When vacancy-assisted Y migration in intermetallic RuAl [Pm$\bar{3}$m] (on the Al sublattice, in a pair with one Al vacancy) is calculated with PBEsol on r2SCAN geometries (remark: the same calculation in r2SCAN missed its lab check; a structure wasn't relaxed in its final electronic state; an upper bound; the vacancy wasn't relaxed in its final electronic state), the activation energy of diffusion at a fixed vacancy concentration is 3.00 eV.
We ran binary-encounter-Bethe (BEB) theory on G0W0 levels//ωB97X-D3(BJ) on gaseous BCl2(NH3) (name: amminedichloroboron) (remark: not checked against measurements) and found that its ⟨σ$_{ion}$ v⟩ for Maxwellian electrons at kT_e = 2 eV is 7.6e-16 m³/s, its ⟨σ$_{ion}$ v⟩ for Maxwellian electrons at kT_e = 3 eV is 4.4e-15 m³/s, its ⟨σ$_{ion}$ v⟩ for Maxwellian electrons at kT_e = 5 eV is 2.3e-14 m³/s and its ⟨σ$_{ion}$ v⟩ for Maxwellian electrons at kT_e = 10 eV is 1e-13 m³/s.
We ran r2SCAN on r2SCAN+rVV10 geometries on the reaction Si-O + HCl → Si-Cl + H-O of one molecule with one Si-O bond in amorphous Hf2Si2O5N2 (at one 1.7 Å bond picked as typical, with the attacked Si bonded to 3 O and 1 N, and the leaving O to 2 Si and 1 Hf at angles of 121° and 127° to the bond) (remark: the same calculation in r2SCAN+rVV10 missed its lab check on reaction energies; a learned potential made the glass; other bonds change too; the search is unsure in glasses with a metal; the molecule splits at another bond first) and found that its reaction energy ΔE referenced to the isolated molecule and the bare glass, negative if favorable is 3.27 eV.
We ran PBEsol on r2SCAN geometries on vacancy-assisted Mo migration in intermetallic Ru$_{2}$Al$_{3}$ [I4/mmm] (on the Ru sublattice, in a pair with one Ru vacancy) (remark: the same calculation in r2SCAN missed its lab check; an upper bound) and found that its activation energy of diffusion at a fixed vacancy concentration is 2.97 eV.
When the band of the Zn-C stretch of CH3 bonded to Zn (one mode per cell) at the reacting site after the step Zn(CH3)2(g) + H* → ZnCH3* + CH4(g) (at a surface P atom; with one H on each dimer) on In$_{0.5}$Ga$_{0.5}$P(001)-(2×2) surface covered by H (in-plane cell area of 1.3 nm²) is calculated with r2SCAN+rVV10 (remark: the product may have lower forms), the bond length averaged over the stretching bonds is 1.916 angstrom and the Cartesian IFC between the bonded atoms in the bond direction is 12.8 eV/Å².
We ran r2SCAN meta-GGA on an O atom (bonded to 1 Ga and 2 Zn; 2.71 Å from the defect) at an O vacancy with one H 2.1 Å away (charge -1; as H on metal; the missing O was bonded to 1 In and 3 Zn; the metals nearest to the vacant site are Zn at 1.6 Å, Zn at 1.9 Å, In at 2.0 Å, Zn at 2.7 Å and Zn at 3.3 Å) in amorphous In-Ga-Zn oxide (In:Ga:Zn = 3:1:1) (remark: not checked against measurements; a learned potential made the glass; it may ionize in a larger cell; metals trap two of the electrons, and in HSE06 such forms are almost never as stable as charge +1; without the cell's charged background, about 0.2 eV higher per unit of positive charge; with the core hole its sign may differ) and found that its initial-state chemical shift of the O 1s binding energy from its mean in the defect-free film is 0.04 eV and its O 1s BE shift (initial state only, same atom, defective minus pristine) is 0.26 eV.
We ran RPBE//rev-vdW-DF2 on Al(CH$_{3}$)F$_{2}$ adsorbed on the Al-terminated NiAl(100) surface (remark: the same calculation in rev-vdW-DF2 missed its lab check on binding energies) and found that its ΔG of adsorption at 200 °C and a pressure of 10 Pa, harmonic adsorbate model is -0.53 eV, its ΔG of adsorption at 300 °C and a pressure of 10 Pa, harmonic adsorbate model is -0.27 eV and its ΔG of adsorption at 400 °C and a pressure of 10 Pa, harmonic adsorbate model is -0.01 eV.
When an O atom (bonded to 1 In and 3 Zn at 1.97 to 2.07 Å) in In-Zn-O in the amorphous phase (In:Zn at. ratio 1:3) (pristine structure from quench run 7) is calculated with HSE06 on r2SCAN geometries (remark: such values missed their lab check; a learned potential made the glass), the nuclear quadrupole coupling constant C_Q of ¹⁷O is -3.58 MHz.
When interstitial Al in wurtzite AlN [P63mc] (net spin 1 μB at charge 0 and 0 μB at charge -1, in a metastable form at charge -1) is calculated with HSE06 + one-dimensional multiphonon theory (remark: depends on where the coupling is taken; such values missed their lab check badly, and real capture can be far faster), the direct NMP electron capture cross section, 300 K, charge state 0 is 9.6e-19 cm², the direct NMP electron capture cross section, 150 K, charge state 0 is 9.9e-19 cm², the direct NMP electron capture cross section, 450 K, charge state 0 is 1e-18 cm², the electron capture coefficient C$_{n}$ at 300 K by direct multiphonon capture, initial charge state 0 is 2.1e-11 cm³/s and the E$_{a}$ of the electron capture cross section around 300 K, defect initially in charge state 0 is 0.00 eV.
We ran LAK on r2SCAN geometries on an H atom (neighbours Ga at 1.69 Å (which has 3 O), Ga at 1.81 Å (4 O); nearest O at 2.74 and 2.77 Å) at an O vacancy holding one H (charge +1; as H on metal; the missing O was bonded to 3 Ga; nearest metals Ga at 1.8 Å, Ga at 1.9 Å, Ga at 2.8 Å, Ga at 3.5 Å and Ga at 3.7 Å) in amorphous Ga-Zn oxide (Ga:Zn = 2:1) (remark: such values missed their lab check, which had only other elements; a learned potential made the glass; includes a lasting rearrangement of the glass) and found that its C_Q(²H) is 0.090 MHz and its electric field gradient asymmetry parameter is 0.03.
When gaseous ScCl3(py) (name: trichloro(pyridine)scandium) is calculated with binary-encounter-Bethe (BEB) theory on G0W0 levels//ωB97X-D3(BJ) (remark: not checked against measurements), the total electron-impact ionization cross section Q$_{ion}$(100 eV) is 25.6 Å², the total electron-impact ionization cross section Q$_{ion}$(200 eV) is 20.1 Å², the total electron-impact ionization cross section Q$_{ion}$(500 eV) is 11.7 Å² and the total electron-impact ionization cross section Q$_{ion}$(1000 eV) is 7.06 Å².
When a Zn atom (bonded to 4 O; to 5 O without the defect; 3.71 Å from the defect) at an O vacancy (charge +2; the missing O was bonded to 4 Zn; nearest metals Zn at 2.0 Å, Zn at 2.1 Å, Zn at 2.1 Å, Zn at 2.3 Å and Ga at 3.3 Å) in amorphous mixed oxide of indium, gallium and zinc in the atomic proportions 5:1:6 is calculated with r2SCAN meta-GGA (remark: not checked against measurements; a learned potential made the glass; without the cell's charged background, about 0.2 eV higher per unit of positive charge; with the core hole its sign may differ), the initial-state chemical shift of the Zn 1s binding energy from its mean in the defect-free film is 0.27 eV and the Zn 1s BE shift (initial state only, same atom, defective minus pristine) is 0.23 eV.
When [Hf(C$_{5}$H$_{7}$O$_{2}$)(OH)(H$_{2}$O)$_{4}$]^2+ + C$_{5}$H$_{8}$O$_{2}$ <=> [Hf(C$_{5}$H$_{7}$O$_{2}$)$_{2}$(H$_{2}$O)$_{4}$]^2+ + H$_{2}$O (aqueous) (ligand, in any protonation state: acetylacetonate) is calculated with r2SCAN-D4/SMD//B3LYP-D4 with no outer waters (remark: not checked against measurements, and ωB97M-V/SMD's mean absolute error on binding constants is 9.3 log units), the log_10 K (25 °C) is 7.7.
When a Mn-on-Si substitution (Mn$_{\mathrm{Si}}$) in zinc-blende Si$_{0.5}$Ge$_{0.5}$ (an ordered alloy, charge +1, spin 1, about Td symmetry, nucleus: Si with 4 Ge at 2.40 Å, 7.86 Å from the atom with the most spin, mean of 12 alike) is calculated with r2SCAN on HSE06 geometries (remark: may be spin-contaminated), the site spin magnetisation (Voronoi-cell integration) is -0.011 electrons.
We ran r2SCAN meta-GGA on beryllium selenide (BeSe) [F$\bar{4}$3m] (under [100] uniaxial tensile stress) (remark: on a k-mesh that may miss the band edges) and found that its computed band-gap energy at 27.5% tensile elongation is 2.08 eV.
We ran GGA-PBEsol on Zn on Ta's site next to a vacancy of Ta in Ta [Im-3m] (in the lowest form on its migration path) (remark: a rival form or path lies close; this method missed its lab check) and found that its lowest eigenvalue of the elastic dipole tensor (positive for lattice expansion) is -15.5 eV, its second-largest principal component of the elastic dipole tensor (positive if the defect expands the lattice) is -15.5 eV and its elastic dipole tensor, max. principal value (> 0 for expansion) is -14.1 eV.
When an O vacancy near the interface of amorphous La2O3 on amorphous SiO2 (0.5 Å into the amorphous La2O3 from interface 1, at a site bonded to 2 La + 1 Si) is calculated with HSE06 hybrid DFT (remark: one site in one model; a nearby site is lower; a lower state of another sort isn't counted; not converged with the cell's size; a lower structure may be missing; this method missed its lab check), the effective correlation energy U for defect charge q = +1 is 0.95 eV.
We ran HSE06-D3(BJ) on r2SCAN+rVV10 geometries on a bilayer of GaSe-type GaInS2 (S-In-Ga-S from the bottom) on GaSe in AbbA CbbC stacking (sites lettered from the bottom, anions in capitals, strained to a common lattice) (remark: not checked against measurements; sensitive to the layer spacing, which this method didn't relax) and found that its E − E(AbbA BaaB) is -0.98 meV per unit cell.
We ran harmonic transition-state theory on rev-vdW-DF2 on the reaction Co(EtCp)2* → Co(cyclo[C(CHCH3)CHCHCHCH])(EtCp)* + H* on Co/Si-terminated CoSi2(110) (remark: this method missed its lab check on barriers) and found that its log10 of the rate constant of the forward reaction in s⁻¹ at 200 °C is 3.9, its log10 of the rate constant of the forward reaction in s⁻¹ at 300 °C is 5.4, its log10 of the rate constant of the forward reaction in s⁻¹ at 400 °C is 6.4, its log10 of the reverse rate constant in s⁻¹ at 300 °C, per site at unit coverages is 7.1 and its log10 of the fraction of gas-phase collisions with the surface that lead to reaction at 300 °C is -0.1.
We ran RPBE + dilute-defect thermodynamics with r2SCAN vibrations on Al on Pd's site paired with interstitial Pd in intermetallic PdAl [P2$_{1}$3] (energetically most favorable configuration among those sampled) (remark: not checked against measurements) and found that its log₁₀ of the thermal-equilibrium defect concentration per lattice site at 400 °C at exact stoichiometry is -22.4, its log10 of the equilibrium defect site fraction (per lattice site) at 400 °C, 0.2 at.% Al excess is -18.8 and its log10 of the equilibrium defect site fraction (per lattice site) at 400 °C, 0.2 at.% Pd excess is -26.0.
When a trivalent silicon defect bonded to three oxygen atoms near the SiO$_{2}$/Si(001) interface in model 2 (2.6 Å into the amorphous SiO2 from interface 1, total charge 0, reaction: Si• + NH3 → Si-NH2 + H) is calculated with HSE06 hybrid DFT (remark: one path at one site in one model; the bonds that change differ from those named; the released atom ends up bonded, not free; only one step of a longer route, starting from an intermediate; not checked against measurements), the transition-state energy relative to the isolated neutral dangling bond and gas-phase NH$_{3}$ is 0.25 eV and the final-state energy on the reaction path, measured from the unreacted neutral dangling bond and isolated NH$_{3}$ is -0.66 eV.
When Mn on Ce's site in ceria (CeO2) [Fm-3m] is calculated with r2SCAN meta-GGA, the nearest-neighbor Mn-O distance (charge state +3) is 1.62 angstrom, the manganese displacement from the lattice site in the +3 charge state is 0.00 angstrom, the nearest-neighbor Mn-O distance (charge state +2) is 1.67 angstrom, the manganese displacement from the lattice site in the +2 charge state is 0.00 angstrom, the nearest-neighbor Mn-O distance (charge state +1) is 1.73 angstrom and the manganese displacement from the lattice site in the +1 charge state is 0.00 angstrom.
We ran HISS + transition-state theory with r2SCAN prefactors on the F_O defect in a-In-Zn-O (In/Zn = 2/1) (mean of the values at the individual sites) (remark: a learned potential made the glass; not checked against measurements; a lower hop is often missed; one hop doesn't show how mobile it is) and found that its log10 of the F hopping rate in s⁻¹ over the lowest barrier, charge state +1, at 100 °C is -4.6, its log10 of the F hopping rate in s⁻¹ over the lowest barrier, charge state +1, at 250 °C is 0.6 and its log10 of the F hopping rate in s⁻¹ over the lowest barrier, charge state +1, at 400 °C is 3.5.
We ran rev-vdW-DF2//r2SCAN+rVV10 on the reaction Cl* + SiH3* → SiH3Cl (ligand's removal by a reducing agent's fragment; following SiH3Cl → SiH3* + Cl*; the grafted Si is bonded to one Al of the surface) on Al(111) surface, no adsorbates or surface termination groups (A = 1.10 nm² per surface cell) (remark: not checked against measurements) and found that its ΔE$_{rxn}$ (separated products) is 0.75 eV.
We ran HSE06 hybrid DFT on Zn on Ga's site next to a vacancy of N in wurtzite GaN [P63mc] (charge +1, spin 1/2, about Cs symmetry, nucleus: Ga with 4 N at 1.93 to 1.98 Å, 3.08 Å from the atom with the most spin, mean of 2 alike) (remark: this charge is never the stable one; rough, as it's sensitive to the k-mesh; the isotropic part lacks core polarization) and found that its ⁶⁹Ga A-tensor eigenvalue of least magnitude is 27.1 MHz, its ⁶⁹Ga principal hyperfine coupling constant (second largest in magnitude) is 27.5 MHz and its principal value of A(⁶⁹Ga) with the greatest magnitude is 32.8 MHz.
When interstitial H in amorphous In-Ga-Zn oxide (In:Ga:Zn = 3:2:1) (mean over samples) is calculated with HSE06 + transition-state theory with r2SCAN prefactors (remark: a learned potential made the glass; the activation energy is too high, to judge by measurements), the log₁₀(D / cm² s⁻¹) in charge state +1 at 100 °C is -17.0.
When a freestanding (001)-oriented monoclinic HfO$_{2}$ (P21/c) thin film with a thickness of 6 cation layers (Be-doped on Hf sites in a 2×1 cell, 1 Be and 1 O vacancy per 53 Å² cell, bare, dopants in the middle layers) is calculated with r2SCAN+rVV10 (remark: not checked against measurements; the doped film is only metastable), the solution energy per Be from wurtzite-type (B4) BeO, precipitating monoclinic HfO$_{2}$ is 3.089 eV per Be and the absolute difference in vacuum-level step between the doped and undoped films is 0.97 eV.
When intact adsorbed Hf(NEtMe)4 on (101)-oriented α-cristobalite SiO$_{2}$ with surface concentrations of 2.4 × 10¹⁴ OSi(CH3)3/cm² and 2.4 × 10¹⁴ OH/cm² (surface concentration Γ = 0.61 nm⁻²) is calculated with r2SCAN on r2SCAN+rVV10 geometries (remark: one of several forms of this termination), the adsorbate-induced VL shift vs. the surface before adsorption is 0.09 eV.
When NH$_{3}$* → NH$_{2}$* + H* on Ru(0001) at a MeCp precoverage of 1.9 nm⁻² (in-plane cell area 1.59 nm²) is calculated with r2SCAN+rVV10//rev-vdW-DF2 (remark: the same calculation in rev-vdW-DF2 missed its lab check on clean surfaces' barriers; the clean surface's cell may differ in width), the transition-state destabilization relative to the clean surface, both energies referenced to the gas (positive = less stable) is 0.22 eV.
We ran LAK on r2SCAN geometries on an O atom (bonded to 3 In and 1 Ga; 2.89 Å from the defect) at interstitial H (charge -1; as H on metal; nearest metals Ga at 1.6 Å, In at 2.1 Å, In at 2.9 Å, Zn at 3.4 Å and Ga at 3.7 Å) in amorphous In-Ga-Zn oxide (In:Ga:Zn = 2:1:3) (remark: such values missed their lab check; a learned potential made the glass; usually not the lowest form at this charge; includes a lasting rearrangement of the glass) and found that its nuclear quadrupole coupling constant C_Q of ¹⁷O is 3.21 MHz.
We ran r2SCAN+rVV10 on rev-vdW-DF2 geometries on an ordered monolayer of the thiol C8H18S (R-SH → RS* + ½ H2, R = octyl) on W(110) (clean surface) (3.54 × 10¹⁴ molecules/cm², 1 per cell) (remark: this kind of calculation missed its lab check; such changes were mostly too negative) and found that its change in work function after coating (Δφ) is -1.91 eV.
We ran HSE06 on r2SCAN geometries on an In atom (bonded to 6 O at 2.11 to 2.35 Å) in In-Ga-O in the amorphous phase (In:Ga at. ratio 1:5) (pristine structure from quench run 8) (remark: such values missed their lab check, which had only other elements; a learned potential made the glass) and found that its indium-115 quadrupolar coupling C_Q is 182 MHz.